Calculated properties

LaAlO3 (amorphous), one H2O molecule, site of lowest insertion energy in one supercell, nearest atom of the unperturbed glass 2.4 Å from its center, tightest contact H–O 1.48 Å, thermal motion neglected / r2SCAN+rVV10 (remark: a learned potential made the glass; for the intact gas, which may also react with the glass) / rigid-host harmonic ω_max of the guest: 3050 1/cm / harmonic wavenumber ν̃ of the 2nd highest guest mode in a rigid glass matrix: 2300 1/cm / ω_harm of the guest (3rd highest mode, fixed host): 1550 1/cm / 4th highest harmonic frequency of the guest (host atoms fixed): 1090 1/cm / 5th highest harmonic frequency of the guest (host atoms fixed): 980 1/cm / 6th highest harmonic frequency of the guest (host atoms fixed): 960 1/cm
Hf2Si2O5N2 (amorphous), one H2O molecule, at the top of the barrier in one periodic cell's bottleneck, closest contact 1.79 Å between H of the gas and O of the glass, opening centred 1.18 Å from the nearest atom of the undisturbed structure / r2SCAN+rVV10 (remark: a learned potential made the glass; bonds of the glass change; for the intact gas, which may also react with the glass; the gas reacts beyond the saddle) / rigid-host harmonic ω_max of the guest: 3260 1/cm / harmonic wavenumber ν̃ of the 2nd highest guest mode in a rigid glass matrix: 3180 1/cm / ω_harm of the guest (3rd highest mode, fixed host): 1430 1/cm / 4th highest harmonic frequency of the guest (host atoms fixed): 1010 1/cm / 5th highest harmonic frequency of the guest (host atoms fixed): 960 1/cm / 6th highest harmonic frequency of the guest (host atoms fixed): 620 1/cm
GeSe (amorphous), one H2O molecule, at the top of the barrier in one periodic cell's bottleneck, closest contact 2.33 Å between H of the gas and Se of the glass, opening centred 2.62 Å from the nearest atom of the undisturbed structure / r2SCAN+rVV10 (remark: a learned potential made the glass) / 7th highest harmonic frequency of the guest (host atoms fixed): 230 1/cm / 8th highest harmonic frequency of the guest (host atoms fixed): 180 1/cm
Y2Si2O7 (amorphous), one triplet O2 molecule, at one cell's bottleneck, in a ring of 2 Y, 4 Si and 6 O atoms, centred 1.34 Å from the nearest atom of the undisturbed glass, closest contact O to O 2.39 Å, at the transition state / r2SCAN+rVV10 (remark: a learned potential made the glass; bonds of the glass change; the search can miss sites where the gas takes an electron or reacts; a lower path may be missing) / rigid-host harmonic ω_max of the guest: 1530 1/cm / harmonic wavenumber ν̃ of the 2nd highest guest mode in a rigid glass matrix: 320 1/cm / ω_harm of the guest (3rd highest mode, fixed host): 280 1/cm / 4th highest harmonic frequency of the guest (host atoms fixed): 220 1/cm / 5th highest harmonic frequency of the guest (host atoms fixed): 140 1/cm
HfAl2O5 (amorphous), one Ne atom, site of lowest insertion energy in one supercell, nearest atom of the unperturbed glass 2.43 Å from its center, tightest contact Ne–O 2.54 Å, thermal motion neglected / r2SCAN+rVV10 (remark: a learned potential made the glass) / rigid-host harmonic ω_max of the guest: 220 1/cm / harmonic wavenumber ν̃ of the 2nd highest guest mode in a rigid glass matrix: 190 1/cm / ω_harm of the guest (3rd highest mode, fixed host): 70 1/cm
GeSe2 (amorphous), one H2 molecule, site of lowest insertion energy in one supercell, nearest atom of the unperturbed glass 3.4 Å from its center, tightest contact H–Se 3.24 Å, thermal motion neglected / r2SCAN+rVV10 (remark: a learned potential made the glass) / rigid-host harmonic ω_max of the guest: 4340 1/cm / harmonic wavenumber ν̃ of the 2nd highest guest mode in a rigid glass matrix: 240 1/cm / ω_harm of the guest (3rd highest mode, fixed host): 210 1/cm / 4th highest harmonic frequency of the guest (host atoms fixed): 170 1/cm / 5th highest harmonic frequency of the guest (host atoms fixed): 120 1/cm
Sc2O3 (amorphous), one N2 molecule, site of lowest insertion energy in one supercell, nearest atom of the unperturbed glass 1.81 Å from its center, tightest contact N–Sc 2.25 Å, thermal motion neglected / r2SCAN+rVV10 (remark: a learned potential made the glass; bonds of the glass change; for the intact gas, which may also react with the glass) / rigid-host harmonic ω_max of the guest: 2420 1/cm / harmonic wavenumber ν̃ of the 2nd highest guest mode in a rigid glass matrix: 390 1/cm / ω_harm of the guest (3rd highest mode, fixed host): 360 1/cm / 4th highest harmonic frequency of the guest (host atoms fixed): 300 1/cm / 5th highest harmonic frequency of the guest (host atoms fixed): 280 1/cm / 6th highest harmonic frequency of the guest (host atoms fixed): 150 1/cm
hydrogenated amorphous silicon, with 10% H (modelled as H12Si108), one Xe atom, at one cell's lowest site, centred 2.82 Å from the nearest atom of the undisturbed glass, closest contact Xe to Si 3.05 Å, at rest / r2SCAN+rVV10 (remark: a learned potential made the glass) / rigid-host harmonic ω_max of the guest: 130 1/cm / harmonic wavenumber ν̃ of the 2nd highest guest mode in a rigid glass matrix: 100 1/cm / ω_harm of the guest (3rd highest mode, fixed host): 50 1/cm
ZrSiO4 (amorphous), one triplet O2 molecule, energetically preferred site in one glass model, centered 2.43 Å from the nearest atom of the unperturbed network, closest approach O–O at 2.44 Å, guest at rest / r2SCAN+rVV10 (remark: a learned potential made the glass; the search can miss sites where the gas takes an electron or reacts) / rigid-host harmonic ω_max of the guest: 1590 1/cm / harmonic wavenumber ν̃ of the 2nd highest guest mode in a rigid glass matrix: 240 1/cm / ω_harm of the guest (3rd highest mode, fixed host): 200 1/cm / 4th highest harmonic frequency of the guest (host atoms fixed): 170 1/cm / 5th highest harmonic frequency of the guest (host atoms fixed): 120 1/cm / 6th highest harmonic frequency of the guest (host atoms fixed): 120 1/cm
SnO2 (amorphous), one triplet O2 molecule, energetically preferred site in one glass model, centered 1.28 Å from the nearest atom of the unperturbed network, closest approach O–O at 2.34 Å, guest at rest / r2SCAN+rVV10 (remark: a learned potential made the glass; bonds of the glass change; the search can miss sites where the gas takes an electron or reacts) / rigid-host harmonic ω_max of the guest: 1400 1/cm / harmonic wavenumber ν̃ of the 2nd highest guest mode in a rigid glass matrix: 380 1/cm / ω_harm of the guest (3rd highest mode, fixed host): 310 1/cm / 4th highest harmonic frequency of the guest (host atoms fixed): 170 1/cm / 5th highest harmonic frequency of the guest (host atoms fixed): 150 1/cm / 6th highest harmonic frequency of the guest (host atoms fixed): 140 1/cm
TiSi2O6 (amorphous), one He atom, site of lowest insertion energy in one supercell, nearest atom of the unperturbed glass 3.2 Å from its center, tightest contact He–O 3.20 Å, thermal motion neglected / r2SCAN+rVV10 (remark: a learned potential made the glass) / rigid-host harmonic ω_max of the guest: 60 1/cm
x = 1.75 composition of a-SiOₓ modeled by Si40O70, one triplet O2 molecule, energetically preferred site in one glass model, centered 3.26 Å from the nearest atom of the unperturbed network, closest approach O–O at 3.21 Å, guest at rest / r2SCAN+rVV10 (remark: the glass is a bond-switching model; the search can miss sites where the gas takes an electron or reacts) / rigid-host harmonic ω_max of the guest: 1630 1/cm / harmonic wavenumber ν̃ of the 2nd highest guest mode in a rigid glass matrix: 80 1/cm / ω_harm of the guest (3rd highest mode, fixed host): 70 1/cm / 4th highest harmonic frequency of the guest (host atoms fixed): 50 1/cm / 5th highest harmonic frequency of the guest (host atoms fixed): 30 1/cm
CaMgSi2O6 (amorphous), one Ar atom, at one cell's bottleneck, in a ring of 1 Ca, 2 Mg, 3 Si and 6 O atoms, centred 1.97 Å from the nearest atom of the undisturbed glass, closest contact Ar to O 2.52 Å, at the transition state / r2SCAN+rVV10 (remark: a learned potential made the glass; bonds of the glass change) / rigid-host harmonic ω_max of the guest: 280 1/cm / harmonic wavenumber ν̃ of the 2nd highest guest mode in a rigid glass matrix: 190 1/cm
amorphous TiO2, one triplet O2 molecule, at one cell's lowest site, centred 1.81 Å from the nearest atom of the undisturbed glass, closest contact O to O 2.44 Å, at rest / r2SCAN+rVV10 (remark: a learned potential made the glass; bonds of the glass change; the search can miss sites where the gas takes an electron or reacts) / rigid-host harmonic ω_max of the guest: 1630 1/cm / harmonic wavenumber ν̃ of the 2nd highest guest mode in a rigid glass matrix: 290 1/cm / ω_harm of the guest (3rd highest mode, fixed host): 210 1/cm / 4th highest harmonic frequency of the guest (host atoms fixed): 150 1/cm / 5th highest harmonic frequency of the guest (host atoms fixed): 130 1/cm / 6th highest harmonic frequency of the guest (host atoms fixed): 90 1/cm
amorphous Nb2O5, one Kr atom, at one cell's bottleneck, in a ring of 6 Nb and 6 O atoms, centred 1.84 Å from the nearest atom of the undisturbed glass, closest contact Kr to O 2.70 Å, at the transition state / r2SCAN+rVV10 (remark: a learned potential made the glass) / rigid-host harmonic ω_max of the guest: 190 1/cm / harmonic wavenumber ν̃ of the 2nd highest guest mode in a rigid glass matrix: 150 1/cm
GeS2 (amorphous), one CO2 molecule, site of lowest insertion energy in one supercell, nearest atom of the unperturbed glass 3.14 Å from its center, tightest contact O–S 3.13 Å, thermal motion neglected / r2SCAN+rVV10 (remark: a learned potential made the glass) / rigid-host harmonic ω_max of the guest: 2400 1/cm / harmonic wavenumber ν̃ of the 2nd highest guest mode in a rigid glass matrix: 1350 1/cm / ω_harm of the guest (3rd highest mode, fixed host): 630 1/cm / 4th highest harmonic frequency of the guest (host atoms fixed): 630 1/cm / 5th highest harmonic frequency of the guest (host atoms fixed): 110 1/cm / 6th highest harmonic frequency of the guest (host atoms fixed): 70 1/cm